Computed values

Task: estimate the SevenNet-l3i5 (machine-learned potential) result for CuAl2Si in P63/mmc (remark: doubtful: it relaxed to a cell whose proportions differ from the given one's by over 8%).
Answer: bulk modulus K 67 GPa

Q: What does HSE06 give for GaMnGe in P4/nmm (sheared by +2.25% between the [110] and [001] axes)?
A: The calculated band gap is 0.00 eV.

Task: estimate the optB88-vdW result for RhLa2 in R-3m.
Answer: heat of formation -0.53 eV per atom

Task: estimate the r2SCAN result for YSeF in P6_3mc.
Answer: electron band mass 1.16 mₑ

Q: What does HSE06 give for Sc3GeC in Pm-3m?
A: The mean atomic volume is 17.4 Å³ per atom.

Q: What does r2SCAN give for MgYCu4 in F-43m (remark: without LO-TO splitting)?
A: The highest optical phonon frequency at Γ is 256 cm⁻¹.

Task: estimate the OFR2 result for VInSe2 in P-6m2.
Answer: N(E) within ~0.2 eV of EF 0.544 states/eV per atom and average vF 3.473 10⁵ m/s

Q: What does PET-OMAD-S+D3(BJ) (machine-learned potential) give for K2Na2Cu4TeSe3 in Cm?
A: The mean atomic volume is 20.8 Å³ per atom.

Task: estimate the r2SCAN result for CdMg2O3 in P-3m1 ((10-10)-plane biaxial strain: +1.6%).
Answer: mean atomic volume 10.8 Å³ per atom

Task: estimate the DD-r2SCANH result for Zr3Pd4Sb4 in I-42m.
Answer: calculated minimum direct band gap 1.367 eV

Q: What does MS2 give for Sc4PAsBi2 in P2/m (remark: doubtful: it includes the strain energy of another functional's geometry)?
A: The heat of formation is -1.11 eV per atom.

Task: estimate the TASK result for Na2SrSiTe4 in I-42m.
Answer: calculated band gap 2.17 eV

Task: estimate the PET-MAD-S 1.6 (machine-learned potential) result for Zn3CdSe2Te2 in P3m1.
Answer: bulk modulus K 48 GPa

Task: estimate the LDA result for Sn2ZrS5Se in P3m1.
Answer: elastic stiffness coefficient c13 16.86 GPa, elastic stiffness coefficient c33 39.26 GPa, elastic stiffness coefficient c44 11.88 GPa and Poisson's ratio (Hill) 0.245

Q: What does HSE06 give for Sr2LiAsO in P4/mmm?
A: The calculated band gap is 0.54 eV.

Task: estimate the PET-OMat-S (machine-learned potential) result for In3S2 in R-3m.
Answer: heat of formation -0.39 eV per atom

Task: estimate the PBEsol result for SnMgPb2Se4 in P2/m.
Answer: heat of formation -0.66 eV per atom

Task: estimate the SCAN result for CdPb2STe2 in P-3m1.
Answer: directional harmonic mean hole mass ⟨1/mh*⟩⁻¹ 0.655 mₑ

Task: estimate the r2SCAN result for AlCoMn2 in F-43m (uniaxial [001] strain of +1%).
Answer: min. optical phonon freq. at Γ (imag. as negative) 168.8 cm⁻¹

Task: estimate the PBEsol result for B2 CoGa in Pm-3m.
Answer: N(E) within ~0.2 eV of EF 0.700 states/eV per atom and average vF 2.651 10⁵ m/s

Q: What does r2SCAN give for Cd2GeO4 in I-42m?
A: The directional harmonic mean hole mass ⟨1/mh*⟩⁻¹ is 2.292 mₑ.

Q: What does MACE-MPA-0 (machine-learned potential) give for InSbO4 in I-4 (remark: doubtful: it relaxed to a cell whose proportions differ from the given one's by over 8%)?
A: The mean atomic volume is 22.4 Å³ per atom.

Task: estimate the PBEsol result for Zn2Ca2SiAs in P-6m2.
Answer: N(E) within ~0.2 eV of EF 0.535 states/eV per atom, Hill shear modulus 31.41 GPa, isotropic Young's modulus in the Voigt–Reuss–Hill (VRH) scheme 79.17 GPa, elastic stiffness coefficient c11 127.7 GPa, elastic stiffness coefficient c12 49.16 GPa and elastic stiffness coefficient c13 33.42 GPa

Q: What does r2SCAN give for MoNbCSn in P-3m1?
A: The phonon-limited basal-plane resistivity at 300 K is 33.69 μΩ cm, the e-ph resistivity at 300 K (I ∥ c) is 55.31 μΩ cm, the electron-phonon interaction constant lambda is 0.731 and the electron mean free path at 300 K is 3.443 nm.

Q: What does PBEsol give for YSF in Pnma?
A: The min. optical phonon freq. at Γ (imag. as negative) is 67.33 cm⁻¹, the average κL at 300 K is 6.598 W m⁻¹ K⁻¹ and the average lattice thermal conductivity of the isotopically pure crystal at 300 K is 6.607 W m⁻¹ K⁻¹.

Q: What does r2SCAN+rVV10 give for NbHfZr2Se8 in C2/m ((100)-plane biaxial strain: -1%)?
A: The min. optical phonon freq. at Γ (imag. as negative) is 65.52 cm⁻¹.

In the lab, unstrained SnCdAs2 (chalcopyrite, I-42d) shows a band gap of 0.26 eV (0 K).
Task: estimate the HISS result for chalcopyrite SnCdAs2 (uniaxial [110] strain of +1%).
Answer: calculated minimum direct band gap 0.599 eV

Q: What does PBEsol give for SnGe3S2Se2 in R3m (pressurized to 1.5 GPa)?
A: The length of lattice vector a is 3.879 Å, the c-axis length is 38.81 Å, the crystallographic density Dx is 5.503 g cm⁻³, the average distance from each atom to its closest neighbor is 2.665 Å, the d_min(Sn–first shell) is 2.729 Å and the distance from Sn to its farthest first-shell neighbor is 2.729 Å.

Q: What does PET-OMAD-S (machine-learned potential) give for In4NPAs2 in P-4m2 (remark: without LO-TO splitting)?
A: The highest optical phonon frequency at Γ is 392 cm⁻¹.

Task: estimate the TM result for WB4 in P63/mmc.
Answer: mean atomic volume 8.2 Å³ per atom

Task: estimate the r2SCAN result for ZrNaS2 in R-3m.
Answer: mean atomic volume 19.8 Å³ per atom

Task: estimate the PBEsol result for Ag4SrBa3Te6 in Cm.
Answer: mean atomic volume 31.2 Å³ per atom